Calculated properties

amorphous InGaZnO4 generated with a cooling rate of 3 K/ps, O atom (bonded to 1 In, 1 Ga and 2 Zn; to 2 Ga and 2 Zn without the defect; 3.01 Å from the defect) at interstitial H (charge -1; as a hydroxyl; nearest metals Ga at 2.3 Å, Zn at 2.5 Å, Zn at 2.6 Å, In at 3.0 Å and Zn at 3.1 Å); r2SCAN (remark: not checked against measurements; a learned potential made the glass; it may ionize in a larger cell; metals trap two of the electrons, and in HSE06 such forms are almost never as stable as charge +1; without the cell's charged background, about 0.2 eV higher per unit of positive charge; with the core hole its sign may differ); initial-state O 1s binding energy relative to the average for oxygen in the defect-free film 0.24 eV; initial-state chemical shift of the O 1s XPS binding energy from the same atom's defect-free value 0.99 eV